Calculated properties

HSE06 run on GdGaO3 (Pnma, no. 62) finished: static dielectric constant = 20.4
r2SCAN+rVV10 run on Ag2PdCl4 (Cmce, no. 64) finished: magnetic moment = 0.00 μB/atom
r2SCAN+U+rVV10 run on Fe12SiO(OH)26 (Cm, no. 8) finished: formation energy = -1.28 eV/atom
r2SCAN+U run on CeFeO3 (Pnma) finished: volume = 12.0 Å³/atom
r²SCAN run on ordered Hf0.5Ti0.5O2 (C2/m, no. 12) finished: shear modulus = 42 GPa, Young's modulus = 118 GPa
r2SCAN+rVV10 run on K2TaNbTe4 (P-6m2, no. 187), (10-12) face (remark: may be polar) finished: surface energy = 0.47 J/m2
r²SCAN run on LaAgO3 (Pnma, no. 62) finished: calculated band gap = 0.60 eV
r²SCAN run on Nb4Al4Si7C14 (P3m1, no. 156) finished: formation energy = -0.32 eV/atom
r²SCAN run on Ca2GeO4 (Pbam), (001) surface finished: surface energy = 0.80 J/m2
r²SCAN run on Tl2Mg12Zn12Te13Se13 (R3, no. 146), (10-14) face finished: surface energy = 0.40 J/m2
r²SCAN run on Ti2MoSi2 (P4/mbm, no. 127) finished: volume = 14.7 Å³/atom
r²SCAN run on BaLaMgAsO6 (P4_2/mmc, no. 131) finished: calculated band gap = 3.44 eV
DD-RSH-CAM run on Li3Ca2PN4 (P2_1, no. 4) finished: calculated excess of the least direct gap over the band gap by DD-RSH-CAM = 0.04 eV
HSE06 run on MgZn4O5 (P21) finished: calculated band gap = 3.08 eV [expt.: Zn0.8Mg0.2O (alloy, wurtzite, P63mc): optical gap = 3.75 eV (film, 300 K, nominal composition, Mg fraction 0.1725 by EDX, Tauc plot of absorption)]
r²SCAN run on Gd3In5 (Cmcm, no. 63), (112) face finished: surface energy = 0.98 J/m2
r²SCAN run on CuSc3SiS7 (P63), (10-11) surface (remark: perhaps lowered by a distortion) finished: surface energy = 0.58 J/m2